At the r2SCAN+rVV10 level, a full inhibitor layer of isopropanol (bound by iPrOH → C3H7O* + H*, opening a bond of the surface) on amorphous Si₃N₄ with 4.3×10¹⁴ cm⁻² NH₂ and 4.3×10¹⁴ cm⁻² NH (1.16 nm² slab cell, inhibitor loading 1.7 molecules/nm²) (remark: one more molecule would fit; one patch of a glass that a learned potential made; sensitive to the site; the slab has a lower form; this layer may not form) shows a highest occupied level of the slab (relative to vacuum) of -4.45 eV and a lowest unoccupied level of the slab (relative to vacuum) of -0.65 eV.
According to RPBE on r2SCAN+rVV10 geometries, single Nb atom on freestanding graphene with a H-terminated four-atom hole (one C and its three neighbours), one H on each of 6 rim atoms (remark: not checked against measurements; leaving the opening costs more) has a barrier to pass through the sheet from where it lands of 0.44 eV.
According to r2SCAN+rVV10//rev-vdW-DF2, the decomposition of adsorbed SiHN(C(CH₃)(NCH(CH₃)₂))(CH(CH₃)₂) to adsorbed SiN(C(CH₃)(NCH(CH₃)₂))(CH(CH₃)₂) and adsorbed H on Cu(111) (remark: the same calculation in rev-vdW-DF2 missed its lab check) has an activation barrier from the adsorbed reactant of 0.31 eV.
At the r2SCAN+rVV10 level, the reaction Mo(C6H6)2 → C12H11Mo* + H* (by C-H scission, on the surface's metal atoms) at a full inhibitor layer of aniline (bound by aniline → C6H6N* + ½ H2; 4.5 per nm²), less one molecule per cell, on clean (100) surface of TiN (supercell area of 1.78 nm²) (remark: other bonds change too) shows a Bader charge of the reacting Ti atom at the transition state of 1.91 e, a Bader charge of the reacting C atom at the transition state of -0.44 e and a Bader charge of the reacting H atom at the transition state of 0.42 e.